Formula & Case & Theory & Remark & Result \\
\hline
4H-CSi & S atom occupying a C lattice site neighboring N at an interstitial site, 4H polytype, charge 0, spin 1/2, on the hexagonal site of C, about C1 symmetry, nucleus: N with 1 S at 1.59 Å and 2 Si at 1.71 to 1.73 Å, part of the defect, 3.07 Å from the atom with the most spin & r2SCAN on HSE06 geometries & this charge is never the stable one; in a test radical the isotropic part was over 25% off the all-electron value & ¹⁴N isotropic hyperfine coupling constant 0.55 MHz; ¹⁴N dipolar HFCC A$_{dip}$ (A∥ = A$_{iso}$ + 2A_dip) 0.08 MHz \\
Gd-doped antipolar orthorhombic Pbca Hf$_{0.5}$Zr$_{0.5}$O$_{2}$ with 12.5% Gd on the cation sites and 3.12% charge-compensating O vacancies on the O sites & epitaxial constraint: polar phase (111), biaxial strain -2%, orientation of lowest energy for this phase, 1 SQS, Hf$_{14}$Zr$_{14}$Gd$_{4}$O$_{62}$ & r2SCAN+rVV10 & - & volume per cation site 33.63 Å³; mean in-plane stress (tensile positive) -6.6 GPa \\
freestanding monolayer h-BN with Y substituted at the B site & - & r2SCAN+rVV10+SOC & the electrons may not be bound; the conduction band edge is a weakly bound state; such values missed their lab check & E$_{c}$ − ε(0/−) 1.01 eV \\
hexagonal GaN & Fe atom occupying a Ga lattice site neighboring a Zn atom occupying a Ga lattice site, charge 0, spin 2, about C1 symmetry, nucleus: Ga with 4 N at 1.94 to 1.98 Å, 3.2 Å from the atom with the most spin & HSE06 & the isotropic part lacks core polarization & ⁶⁹Ga isotropic hyperfine coupling 12.6 MHz; dipolar hyperfine coupling T(⁶⁹Ga) (A∥ = A$_{iso}$ + 2T) 1.43 MHz \\